Computed values

crystal & symmetry & system & method & computed band gap [eV] & expt. \\
\hline
Na3F5 & P-3m1 & - & r2SCAN & 2.9 & - \\
La2 Nb3 O12 Y1 & C2/c & - & r2SCAN & 4.2 & - \\
ZrSnO4 & P2/c & - & HSE06 & 5.3 & - \\
Bi2 Ca1 Li4 & R-3m & - & HSE06 & 1.0 & - \\
Nb1 O6 Ti1 Y1 & P2$_{1}$/c & - & HSE06 & 4.4 & - \\
Ga1 N2 Sc1 & Pmc2$_{1}$ & - & HSE06 & 3.7 & - \\
Ag1 Mo1 Nb1 O6 & P2$_{1}$ & - & r2SCAN & 2.4 & - \\
Ba1 Cl4 Ga2 & P4/mmm & - & HSE06 & 2.6 & - \\
CuTeSeCl & P21/c & - & HSE06 & 1.8 & - \\
Ni3 Pt2 S9 Si2 & C2/m & - & r2SCAN & 0.0 & - \\
Br1 Cl1 Cs2 F2 & P4/mmm & - & HSE06 & 4.3 & - \\
Br1 Sb1 Te2 Zn4 & I-4 & - & HSE06 & 2.0 & - \\
Cs2CdTiSe4 & C2/c & - & HSE06 & 2.3 & - \\
IrPS & Pmn21 & - & HSE06 & 1.9 & - \\
Ag3Ir(CN)6 & P-31m & - & r2SCAN & 3.8 & - \\
β-dirhodium trioxide & - & - & r2SCAN & 0.9 & band gap 1.2 eV (III) \\
O6 S1 Sb2 & C2/c & - & HSE06 & 5.0 & - \\
Lu2IrPd & Fm-3m & - & r2SCAN & 0.0 & - \\
Ga1 I5 Sn2 & I4/mcm & - & HSE06 & 1.9 & - \\
Be1 N2 W1 & R3m & - & HSE06 & 1.9 & - \\
I2 K1 Na1 O6 & P2$_{1}$/c & - & DD-r²SCANH with spin-orbit coupling & 6.9 & - \\
F4 Na1 Nb1 O1 & Cc & - & HSE06 & 6.2 & - \\
Ba2 Mg1 P2 & Ibam & - & HSE06 & 1.3 & - \\
WMoTe4 & Pm & no spin & HSE06 & 1.5 & - \\